First-principles data

## Cd₂Hg₂SSe₃ [R3m]
r²SCAN results
lattice parameter along the a axis: 4.315 angstrom
unit-cell edge length c: 42.27 angstrom

## Ni₃CuAl₄ [Pmmm], substitutional Ga on the Al site (next to 8 Ni), site fraction 1/16
r²SCAN results
lattice parameter along the a axis: 2.891 angstrom
lattice constant b: 4.075 angstrom
unit-cell edge length c: 8.152 angstrom
average nearest-neighbor distance at the 8-coordinate dopant site: 2.504 angstrom
relative change in volume per atom: 0.074 %

## Ru2PtGa4 [I4/mmm], Cu substituting for Pt, 1 in 4
r²SCAN results
lattice parameter along the a axis: 5.935 angstrom
unit-cell edge length c: 5.989 angstrom
average nearest-neighbor distance at the 8-coordinate dopant site: 2.523 angstrom
relative change in volume per atom: -0.914 %

## HfTi₂SnS₈ [C2/m], substitutional Sb on the S site (next to 1 Hf and 2 Ti), site fraction 1/32
r²SCAN results
lattice parameter along the a axis: 12.58 angstrom
lattice constant b: 7.096 angstrom
unit-cell edge length c: 7.547 angstrom
average nearest-neighbor distance at the 3-coordinate dopant site: 2.447 angstrom
relative change in volume per atom: 6.190 %

## GaAl₂BP₄ [P3m1]
r²SCAN results
lattice parameter along the a axis: 3.696 angstrom
unit-cell edge length c: 12.34 angstrom

## Mg₂Pd₃Sb [P-3m1]
r²SCAN results
lattice parameter along the a axis: 4.548 angstrom
unit-cell edge length c: 5.551 angstrom
crystallographic density Dx: 8.177 g/cm3
mean NN distance: 2.744 angstrom
minimum interatomic distance: 2.729 angstrom

## SnGe₇ [R3]
r²SCAN results
lattice parameter along the a axis: 10.14 angstrom
unit-cell edge length c: 6.037 angstrom

## Zr₄NiCu [P4/mcc]
r²SCAN results
lattice parameter along the a axis: 6.582 angstrom
unit-cell edge length c: 5.171 angstrom

## RuCo8S8 [I4/mmm]
r²SCAN results
lattice parameter along the a axis: 6.917 angstrom
unit-cell edge length c: 9.786 angstrom

## Ir₃ZnGa₂ [P4/mmm], substitutional Mg on the Zn site, site fraction 1/4
r²SCAN results
lattice parameter along the a axis: 3.022 angstrom
unit-cell edge length c: 9.050 angstrom
average nearest-neighbor distance at the 8-coordinate dopant site: 2.665 angstrom
relative change in volume per atom: 0.613 %

## MgZn₅SSe₅ [Cm], substitutional Li on the Zn site (site 1 of 5), site fraction 1/15
r²SCAN results
lattice parameter along the a axis: 17.48 angstrom
lattice constant b: 3.985 angstrom
unit-cell edge length c: 8.039 angstrom
average nearest-neighbor distance at the 4-coordinate dopant site: 2.481 angstrom
relative change in volume per atom: -0.085 %

## Y₆Co₂Zn [Immm]
r²SCAN results
lattice parameter along the a axis: 9.277 angstrom
lattice constant b: 9.631 angstrom
unit-cell edge length c: 9.808 angstrom

## BaCa2Mg9 [R-3m], Ti substituting for Ca, 25% Ti
PBEsol results
lattice parameter along the a axis: 6.168 angstrom
unit-cell edge length c: 29.54 angstrom
average nearest-neighbor distance at the 16-coordinate dopant site: 3.588 angstrom
relative change in volume per atom: -3.506 %

## HfGeO4 [C2/c]
r²SCAN results
lattice parameter along the a axis: 6.854 angstrom
lattice constant b: 10.48 angstrom
unit-cell edge length c: 4.847 angstrom

## Co2HfSi2 [I4/mmm], Ir substituting for Hf, 20% Ir
r²SCAN results
lattice parameter along the a axis: 3.700 angstrom
unit-cell edge length c: 9.585 angstrom
average nearest-neighbor distance at the 16-coordinate dopant site: 2.987 angstrom
relative change in volume per atom: 0.400 %

## SrPd6Sb4 [P-6m2], Eu substituting for Sr, 1 in 6
PBEsol results
lattice parameter along the a axis: 7.621 angstrom
unit-cell edge length c: 4.229 angstrom
average nearest-neighbor distance at the 12-coordinate dopant site: 3.341 angstrom
relative change in volume per atom: -0.175 %

## In3GaAl2Sb6 [Pmm2], P substituting for Sb (site 3 of 4), 1 in 24
r²SCAN results
lattice parameter along the a axis: 4.469 angstrom
lattice constant b: 13.41 angstrom
unit-cell edge length c: 6.333 angstrom
average nearest-neighbor distance at the 4-coordinate dopant site: 2.527 angstrom
relative change in volume per atom: -1.394 %

## stannite Cu₂CdSiTe₄ [I-42m], substitutional Zn on the Cu site, site fraction 1/8
r²SCAN results
lattice parameter along the a axis: 6.224 angstrom
unit-cell edge length c: 11.79 angstrom
average nearest-neighbor distance at the 4-coordinate dopant site: 2.665 angstrom
relative change in volume per atom: 1.777 %

## La₆GeTe₅ [C2/m]
r²SCAN results
lattice parameter along the a axis: 7.925 angstrom
lattice constant b: 13.72 angstrom
unit-cell edge length c: 7.926 angstrom
crystallographic density Dx: 6.311 g/cm3
mean NN distance: 3.133 angstrom
β angle of the conventional unit cell: 109.4 deg

## Ba₃UFeSe₆ [R-3c], substitutional In on the Fe site, site fraction 1/4
PBEsol results
remark: not the ground state
lattice parameter along the a axis: 12.38 angstrom
unit-cell edge length c: 13.76 angstrom
average nearest-neighbor distance at the 6-coordinate dopant site: 2.733 angstrom
relative change in volume per atom: 1.858 %

## FeAl₆Ge₂ [P31m], substitutional As on the Ge site, site fraction 1/12
r²SCAN results
lattice parameter along the a axis: 6.707 angstrom
unit-cell edge length c: 3.645 angstrom
average nearest-neighbor distance at the 9-coordinate dopant site: 2.776 angstrom
relative change in volume per atom: 0.050 %

## AlB₃N₄ [P-43m], substitutional Ga on the B site, site fraction 1/12
r²SCAN results
lattice parameter along the a axis: 3.878 angstrom
average nearest-neighbor distance at the 4-coordinate dopant site: 1.888 angstrom
relative change in volume per atom: 4.344 %

## PdF₄ [I4₁md]
HSE06 results
lattice parameter along the a axis: 6.578 angstrom
unit-cell edge length c: 6.049 angstrom

## HgZn₃Se₄ [P3m1]
r²SCAN results
lattice parameter along the a axis: 4.075 angstrom
unit-cell edge length c: 13.53 angstrom